DFT results

reactant complex of the gas-phase reaction Hf(CH3O)3Cp + SiH3NHSiH3 → Hf(N(SiH3)2)(CH3O)2Cp + CH3OH, singlet; second reactant: a molecular model of an imide bridge; surface modeled: silicon nitride; ωB97M-V//ωB97X-D3(BJ) (remark: not checked against measurements); enthalpy at 298 K relative to the separated reactants -41.0 kJ/mol
Rh [Fm-3m], migration of the H interstitial, at the highest saddle for diffusion in three dimensions, H next to 3 Rh; r2SCAN meta-GGA; vibrational energy ħω of H in the fixed host (lower of two modes across the path) 198 meV; vibrational energy ħω of H in the fixed host (higher of two modes across the path) 198 meV
gas-phase dissociation disilazane → NSi2H6 + H; ωB97M-V//ωB97X-D3(BJ) (remark: not checked against measurements); bond dissociation energy at 0 K 4.66 eV
3C-CSi [F-43m], Si_i, in its lowest form at each charge; DD-r²SCAN (remark: not checked against measurements); transition level above valence band (+4/+3) 1.66 eV; pressure coefficient of the transition level's height above the valence band (+4/+3) -4 meV/GPa; pressure coefficient of the transition level's depth below the conduction band (+4/+3) 2 meV/GPa
gaseous Co(CO)3, name: tricarbonylcobalt; B2GP-PLYP-D3(BJ)//ωB97X-D3(BJ) (remark: not checked against measurements; the double hybrid and the other functionals disagree; spin-contaminated); vertical electron affinity 4.65 eV; adiabatic electron affinity 4.98 eV; anion vertical detachment energy 4.95 eV
gaseous TiCl2(NEtMe), name: dichloro(ethylmethylamido)titanium; ωB97X-D3(BJ); Hirshfeld charge on the Ti atom 0.46 e; Hirshfeld charge on each Cl atom -0.23 e; Hirshfeld charge on the ethylmethylamido ligand -0.01 e; Hirshfeld spin population on the Ti atom 1.00; Hirshfeld spin population on each Cl atom 0.01; Hirshfeld spin population on the ethylmethylamido ligand -0.02
GaN [P63mc], Ti on Ga's site at the extrinsic stacking fault on (0001), charge +1; r2SCAN meta-GGA (remark: not checked against measurements); segregation energy (on the site nearest the fault plane, negative if bound, from the side of the polar fault on which the guest's energy is lower) 0.165 eV; segregation energy (on the lowest site near the fault, negative if bound, from the side of the polar fault on which the guest's energy is lower) 0.044 eV
O_ad on free-standing puckered single-layer GeS; rev-vdW-DF2 (remark: one charge is never the lowest in HSE06 (negative U); an unsure charge correction; such values missed their lab check); transition level above valence band (-1/-2) 1.26 eV; transition level below conduction band (-1/-2) 0.39 eV; transition level relative to the vacuum level (-1/-2) -3.89 eV
polar orthorhombic (Pca21) ZrO2 with Al on 12.5% of the cation sites and Nb on 12.5% of the cation sites, stress-free, one quasi-random Zr24Al4Nb4O64 cell, single domain, axis 1 the long one and 3 along the polarization as counted from fluorite; r2SCAN meta-GGA (remark: not checked against measurements); elastic constant C44 67 GPa; elastic constant C55 33 GPa; elastic constant C66 73 GPa
one added water molecule (whole or as two hydroxyls) in amorphous In-Zn oxide (In:Zn = 5:1), at a site beside a void where it rests at charge 0 as two hydroxyls, with O bonded to In at 2.23 Å, In at 2.32 Å, In at 2.50 Å, and O bonded to In at 2.14 Å, In at 2.31 Å, In at 2.41 Å; HSE06 (relaxed in HSE06) (remark: a learned potential made the glass; not checked against measurements, and a related check on crystals missed; one site in one model); energy as two hydroxyls less that as the whole molecule -0.34 eV
bare monoclinic HfO2(001), etch step HCl(g) → Cl (on 2 Hf) + H (on 1 O) (HCl splitting its H-Cl bond, starting over Hf and O), 1.06 nm² cell; RPBE//r²SCAN+rVV10 (remark: not checked against measurements; other bonds change too; the surface is metastable, as it has a lower form); energy of the same dissociation (from the separated reactants to its lowest product found, which may be bonded otherwise than in the equation) -2.05 eV
Ia-3 In2O3 with 4.8×10²⁰ Ga atoms/cm³ occupying 1.56% of the In positions, periodic array of neutral dopants, site beside 6 O, at the undoped r2SCAN lattice, site symmetry -3, no spin-orbit coupling; LAK on r²SCAN geometries (remark: not checked against measurements; another form is close in energy, and other methods may prefer it); shift of the valence band edge on doping (aligned at the host's cores) 0.008 eV; spectral weight kept by the valence band edge 99 %; share of the valence band edge on Ga 0.1 %; shift of the conduction band edge on doping (aligned at the host's cores) -0.008 eV; spectral weight kept by the conduction band edge 100 %; share of the conduction band edge on Ga 0.9 %
FCC Cu symmetric tilt GB (Σ11, GB plane (332), rotation axis [1-10]); r2SCAN meta-GGA (remark: not checked against measurements); work of separation 2.65 J/m²
low-density amorphous InGaZnO4 (5.24 g/cm³), O atom (bonded to 2 In, 1 Ga and 1 Zn at 1.91 to 2.35 Å), defect-free, quenched sample 2; r²SCAN with semicore states (remark: such values missed their lab check; a learned potential made the glass); quadrupole coupling C_Q of ¹⁷O 3.64 MHz
YRh2Ge2 (yttrium rhodium germanide) [I4/mmm], r2SCAN structure; LAK; mean Fermi velocity 5.96 ×10⁵ m/s
beta-Ga2O3, O_i, charge 0, on the O site with 3 Ga at 1.84 to 1.94 Å, atom: O with 1 O at 1.45 Å and 1 Ga at 1.91 Å, part of the defect; r2SCAN meta-GGA; Bader charge of O (ground state) -0.68 e
the aqueous cleavage of the Si-P bond of SiH2(OH)-PH2 (a cluster model of phosphorus-doped silicon) by HF2⁻, 3 further explicit waters, etchant at 1 mol/L, associative path; DLPNO-CCSD(T)/CBS//B3LYP-D4 plus ωB97M-V/SMD solvation (remark: this method missed its lab check; the change with temperature is unreliable; rough, as its top isn't a saddle); log10 of the Eyring rate per bond in s⁻¹ (80 °C, 1 mol/L of etchant) 3.6
the gas-phase reaction BMe2(CF3) → BMe(CF3) + Me; a collision-limit estimate on ωB97M-V//PBE0-D3(BJ) (remark: not checked against measurements); log10 of an upper bound on the high-pressure rate constant in s⁻¹ (200 °C) -32.4; log10 of an upper bound on the high-pressure rate constant in s⁻¹ (300 °C) -23.5; log10 of an upper bound on the high-pressure rate constant in s⁻¹ (400 °C) -17.2
extra F atom at the dangling bond of a Si atom bound to three C atoms in the vicinity of the Al2O3/4H-SiC(0001) interface, 0.9 Å into the 4H-SiC from interface 1, the Si face, (0001), of 4H-SiC against Al2O3; HSE06 hybrid DFT (remark: one site in one model; shallow levels aren't counted; a lower structure may be missing); stable charge across the gap of 4H-SiC 0.00 e
TiAl3 [I4/mmm], dissolved Pd, rich limits set by the pure elements or spontaneous vacancies, ignoring other compounds; optB86b-vdW on r²SCAN geometries (remark: the same calculation in r2SCAN missed its lab check; this route is in doubt); equilibrium activation energy of diffusion by Al vacancies, from its most stable site (Ti-rich) 2.82 eV; equilibrium activation energy of diffusion by Al vacancies, from its most stable site (Al-rich) 4.44 eV
conversion of one Mo(CH2CHCH2)4(g) with 8 O3(g) to Mo(s), releasing 12 CO2(g) and 10 H2(g); ωB97M-V with measured sublimation enthalpies (remark: this method missed its lab check); reaction enthalpy at 298 K -66.47 eV
Al/Ir-terminated IrAl(110) with adsorbed PF3; r²SCAN+rVV10//rev-vdW-DF2 (remark: the same calculation in rev-vdW-DF2 missed its lab check); adsorption energy (negative if bound) -2.46 eV; formation energy (against HF(g), PH3(g) and H2(g)) -3.86 eV
product complex of the gas-phase reaction Ru(EtCp)(dmpd) + SiH(NH2)3 → RuH(dmpd) + Si(NH2)3(cyclo[C(CH2CH3)CHCHCHCH]), singlet; second reactant: a molecular model of a hydride on nitride; surface modeled: silicon nitride; dmpd: 2,4-dimethylpentadienyl; ωB97X-D3(BJ); Ru-C distance (bond that the reaction breaks) 2.15 Å; Ru-C Mayer bond order (bond that the reaction breaks) 1.31; Si-H distance (bond that the reaction breaks) 2.68 Å; Si-H Mayer bond order (bond that the reaction breaks) 0.03; Ru-H distance (bond that the reaction forms) 1.59 Å; Ru-H Mayer bond order (bond that the reaction forms) 0.78
the reaction Co(CO)2(NO)* → Co(CO)(NO)* + CO* on Co(0001); r²SCAN+rVV10//rev-vdW-DF2 (remark: the same calculation in rev-vdW-DF2 missed its lab check); activation barrier from the adsorbed reactant 0.37 eV
pristine α-Al2O3(0001), surface Al atom (bonded to 6 O; 0.7 Å below the adsorbate-free surface's top heavy atom) beside the adsorbed product of the step Hf(NEtMe)4 → Hf(NEtMe)3* + NEtMe*, coverage 0.73 per nm²; r²SCAN ΔSCF on r²SCAN+rVV10 geometries (remark: its lab check passed, but had no case like this; the product may have lower forms); core-level Al 2p3/2 binding-energy shift (relative to the substrate's own line) -0.12 eV; initial-state part of the Al 2p3/2 shift (relative to the substrate's own line) -0.18 eV; final-state (screening) part of the Al 2p3/2 shift (relative to the substrate's own line) 0.06 eV
gaseous TiMeF3⁻, doublet, anion of: trifluoro(methyl)titanium; ωB97X-D3(BJ); zero-point energy 1.072 eV; lowest harmonic wavenumber 92 cm-1; highest harmonic wavenumber 3074 cm-1
Si(100)-(2×1), with one Cl on each dimer atom, surface Cl atom (bonded to Mo of the adsorbate; 2.4 Å above the adsorbate-free surface's top heavy atom) beside reacted MoO2Cl2 (turned into Cl3MoO2 (with Cl from the slab, on Si)), coverage 0.85 per nm²; r²SCAN+rVV10 (remark: other products may be lower); bond length Cl-Mo (to the adsorbate) 2.26 Å
V_O defect in the vicinity of the interface between HfO2/SiO2 and Si0.75Ge0.25(001) coherently strained to Si, 0.3 Å into the Si0.75Ge0.25 from interface 1, the upper (001) face of Si0.75Ge0.25 against SiO2, total charge 0, reaction: Si-Si + HF → Si-F + H-Si; r2SCAN meta-GGA (remark: one path at one site in one model; only H's modes are counted; not checked against measurements); zero-point correction to the forward barrier (with hydrogen) -0.154 eV; zero-point correction to the forward barrier (with deuterium) -0.109 eV; zero-point correction to the reverse barrier (with hydrogen) -0.072 eV; zero-point correction to the reverse barrier (with deuterium) -0.051 eV; zero-point correction to the reaction energy (with hydrogen) -0.081 eV; zero-point correction to the reaction energy (with deuterium) -0.057 eV
gaseous ZnF(acac), name: (acetylacetonato)fluorozinc; ωB97M-V without VV10//ωB97X-D3(BJ); dipole moment 6.21 D
amorphous organosilicate dielectric (SiCOH) containing one -CH3 group per silicon atom (simulated as Si22C22O33H66), reaction Si-CH3 + HF → Si-F + CH4 of one molecule with one Si-CH3 bond, at one 1.84 Å bond picked as typical, with the attacked Si bonded to 3 O and 1 C, and the leaving C to 3 H and 1 Si at angles of 110°, 111° and 113° to the bond; PBE0-D3(BJ) on r²SCAN+rVV10 geometries (remark: the glass is a bond-switching model); theoretical gap of the cell at Γ (before the molecule comes) 7.65 eV; theoretical gap of the cell at Γ (with the molecule beside it, before it reacts) 7.67 eV; theoretical gap of the cell at Γ (at the transition state) 7.67 eV; theoretical gap of the cell at Γ (in the product) 7.63 eV
a-In–Ga–Zn–O with cation ratio In:Ga:Zn = 3:1:2, In atom (neighbours O at 2.04, 2.07, 2.07, 2.19 and 2.39 Å; nearest metal Ga at 2.89 Å; 4.41 Å from the defect) at an O vacancy holding two H (charge +1; as two H on metals; the missing O was bonded to 2 In, 1 Ga and 1 Zn; nearest metals In at 2.1 Å, In at 2.1 Å, Ga at 2.3 Å, Zn at 2.8 Å and Ga at 3.3 Å); r2SCAN meta-GGA (remark: a learned potential made the glass; this method's Ga and In couplings were 30 to 70% too small in two measured radicals; the isotropic part lacks core polarization; this form is never the stable one in HSE06); isotropic ¹¹⁵In hyperfine coupling 57.2 MHz; principal ¹¹⁵In hyperfine value (smallest in size) 52.3 MHz; principal ¹¹⁵In hyperfine value (middle in size) 52.8 MHz; principal ¹¹⁵In hyperfine value (largest in size) 66.6 MHz
Gd-doped wurtzite Ga0.75Sc0.25N with Gd on 2.08% of cation sites, stress-free, one quasi-random Ga35Sc12GdN48 cell, uniform polarization reversal through the layered hexagonal structure; DFT (PBEsol) (remark: the same calculation in r2SCAN+rVV10 missed its lab check; real films switch at far lower fields); intrinsic coercive field from the path's steepest slope (forward) 23.2 MV/cm; intrinsic coercive field from the path's steepest slope (backward) 23.1 MV/cm